[r2SCAN on r2SCAN+rVV10 geometries] amorphous Al2O3 with 7.2 OH per nm², C atom (in a molecule with no bond to the surface; bonded to 3 C and Ru; one of 2 alike) of intact adsorbed tricarbonyl(2,3-dimethylbutadiene)ruthenium, coverage 0.90 per nm² (remark: one small patch, and a learned potential made the glass; the surface is metastable, as it has a lower form): Bader charge on C in the ground state = 0.01 e, q_Bader(C) with the core hole (hole charge included) = -1.19 e, increase in the adsorbate's Bader electron population with the core hole (an overestimate of the charge transfer) = 0.07, range (max − min) of C 1s shifts over like atoms in the initial-state approximation = 0.08 eV
[DD-PBE0 on HSE06 geometries] B4 zinc oxide, Ir atom occupying a Zn lattice site (Ir(Zn)), charge 0, spin 3/2, about C3v symmetry, nucleus: Ir with 4 O at 2.13 to 2.15 Å, part of the defect and with the most spin (remark: transition-metal guests' couplings missed their lab check; much of the isotropic part may be the PAW potential's error; the PAW potential made test molecules' isotropic parts too large; the orbital term is left out, and may be large; the isotropic part lacks core polarization): ¹⁹³Ir isotropic hyperfine parameter a = -100 MHz
[DFT (LDA)] polar orthorhombic (Pca21) HfO2 with Tm on 6.25% of the cation sites and compensating vacancies on 1.56% of the O sites, stress-free, one quasi-random Hf30Tm2O63 cell (remark: not checked against measurements): mean electronic dielectric constant = 5.09
[HSE06-D3(BJ)//r2SCAN+rVV10] amorphous ZrF4, reaction Zr* + 4 F* + CO(g) → Zr vacancy + ZrF4(CO)(g) at a top Zr atom (originally bonded to 6 F), 1.39 nm² cell (remark: not checked against measurements; one site of one small amorphous model): energy change of the overall reaction per etched atom = 2.44 eV
[DFT-HSE06] bromellite (beryllium oxide), F atom occupying an O lattice site neighboring a Be vacancy (F(O)–V(Be)), in its lowest form at each charge (remark: not checked against measurements): shift of the defect formation energy on -1.5% hydrostatic volume change, q = -1, Fermi level pinned at the valence band maximum = 74 meV, shift of the defect formation energy on +1.5% hydrostatic volume change, q = -1, Fermi level pinned at the valence band maximum = -81 meV, ΔE_form (-2% biaxial strain, (001) plane, q = -1, E_F at VBM) = 121 meV, ΔE_form (+2% biaxial strain, (001) plane, q = -1, E_F at VBM) = -308 meV, strain-induced shift in formation energy for the lowest-energy defect orientation, uniaxial stress along [100], -1% strain, q = -1, E_F = E_VBM = 30 meV, strain-induced shift in formation energy for the lowest-energy defect orientation, uniaxial stress along [100], +1% strain, q = -1, E_F = E_VBM = -61 meV
[rev-vdW-DF2] Si(100)-(2×1), with one NH2 and one H on each dimer, and every NH2 on the same side of the row, band of the N-C stretch of CH3 bonded to N (mixed with the C-C stretch of CH3 bonded to C; N-C stretch of CH2 bonded to C and N; 2 modes per cell) at the reacting site after the step N-H* + Hf(NEtMe)4 → N-Hf(NEtMe)3* + HNEtMe, 1.2 nm² cell (remark: not checked against measurements; the product may have lower forms): per-cell infrared absorption intensity for light polarized normal to the surface = 6.9 km/mol
[HSE06 on r2SCAN geometries] a-In-Zn-O (cation ratio In:Zn = 2:1), O atom (bonded to 4 In at 2.02 to 2.25 Å), defect-free, quenched sample 8 (remark: such values missed their lab check; a learned potential made the glass): NQCC C_Q for ¹⁷O = -1.27 MHz
[DFT-r2SCAN] arsenic on the aluminum site near the interface of Al2O3 on cation-terminated In0.5Ga0.5As(001), 3.2 Å into the amorphous Al2O3 from interface 1, the upper cation-terminated (001) face of In0.5Ga0.5As against Al2O3, at a site bonded to 4 O, Fermi level at the VBM of In0.5Ga0.5As, against grey As and fcc Al (remark: one site in one model; not checked against measurements): formation energy for a defect charge of +2 = 6.57 eV, formation energy for a defect charge of +1 = 7.17 eV